Computed values

Formula & Symmetry & Theory & Remark & Result & experimental value \\
\hline
InYGe2Te6 & R3 & r²SCAN+rVV10 & - & density 5.64 g/cm³; cohesive energy 3.57 eV/atom & - \\
MoO3 & I4mm & hybrid DFT (HSE06) & - & calculated band gap 0.95 eV & MoO3 (α): band gap 3.0 eV (approximate, reported values vary from 2.7 to 3.2 eV) \\
Ca2Pt3Si5 & Ibam & DFT (r2SCAN) & - & density 7.78 g/cm³; energy above competing phases -31 meV/atom; cohesive energy 5.34 eV/atom; states at Fermi level 0.27 per eV per atom & - \\
MnNiPb2O6 & R3 & r²SCAN+U & - & density 8.72 g/cm³; energy above competing phases 91 meV/atom & - \\
Hg3Ru & Pm-3m & DFT (r2SCAN) & the magnetic order is undecided & largest atomic moment 0.39 μB; magnetisation 0.00 T; size of the spin polarisation at Fermi level 0.0 %; lead of parallel spins over the best other order 0.0 meV per magnetic atom & - \\
NiCs2Sb2 & Cmcm & hybrid DFT (HSE06) & - & calculated band gap 1.37 eV & - \\
Sn2Pb2S3I2 & P-3m1 & r²SCAN+rVV10 & - & density-of-states mass of the electrons 0.36 mₑ; electron mass in the lightest direction 0.34 mₑ; electron mass in the heaviest direction 0.43 mₑ; electrons' distance to the next band at their edge 0.97 eV; density-of-states mass of the holes 0.19 mₑ; hole mass in the lightest direction 0.16 mₑ & - \\
InHg2Li & P4/mmm & r²SCAN+rVV10 & - & width of the hyperbolic range of photon energy 0.00 eV; chroma C* 1; lightness L* 93; redness a* 0.00; yellowness b* -1; least plasma energy over polarisations 8.54 eV & - \\